tin disulfide (SnS₂), neutral missing sulfur atom in a sheet, 36-atom cell, Sn-rich growth conditions
functional: PBEsol
formation energy: 1.13 eV

(010) orthorhombic Nb₂AsP surface (space group Imm2, No. 44), d_slab = 6.8 Å
functional: LDA
workfunction: 4.64 eV

monoclinic Ga₅AlP₆ (gallium aluminum phosphide) (space group Cm, No. 8)
functional: PBE
calculated density: 3.726 g/cm3
mean nearest-neighbor separation: 2.382 angstrom
lattice parameter along the a axis: 20.22 angstrom
b: 3.895 angstrom
length of lattice vector c: 6.739 angstrom
lattice parameter β (conventional cell): 109.4 °

tetragonal zirconium germanate (ZrGeO₄) (space group I-4m2, No. 119), (100) surface, d_slab = 3.8 Å
functional: PBEsol
mean nearest-neighbor separation: 1.871 angstrom
distance between the top and bottom atomic planes of the slab: 3.075 angstrom
shortest interatomic distance d_min: 1.815 angstrom

TiNbCN (space group I-4m2), neutral C vacancy (next to 2 Nb and 4 Ti), 32-atom cell, from the pure elements
functional: SCAN
remark: doubtful: it includes the strain energy of another functional's geometry
formation energy: 1.38 eV

(110) Heusler ZrCo₂Sn surface, d_slab = 4.4 Å
functional: PBEsol
surface energy γ: 1.66 J/m2

rhombohedral In₂Ga₃As₅ (indium gallium arsenide) (space group R3m, No. 160), (11-20) surface, d_slab = 6.2 Å
functional: r2SCAN+D3(BJ)
EA: 4.63 eV

siderite (FeCO3) (space group R-3c), neutral O vacancy, 30-atom cell
functional: PBEsol
average outward displacement of the defect's nearest neighbors: -0.236 angstrom
greatest distance moved by any host atom: 0.777 angstrom